DFT results

compound & symmetry & system & method & E$_{vac}$ − E$_{CBM}$ [eV] \\
\hline
In$_3$P$_2$As (1 0 0) & Pmn2$_1$ & film thickness 6.3 Å & HSE06 hybrid DFT & 4.3 \\